RPBE gives a single Hf atom adsorbed at a close-packed step of W(110) a step attachment energy at the ascending step edge, relative to the terrace (negative if bound to the step) of -0.800 eV. RPBE gives a single Mn adatom at a close-packed step of Pt(100) a step attachment energy at the ascending step edge, relative to the terrace (negative if bound to the step) of -0.205 eV. RPBE predicts that an adsorbed Cu monomer at a type-B step (triangular microfacet) on Ag(111) has a step attachment energy at the ascending step edge, relative to the terrace (negative if bound to the step) of -0.411 eV.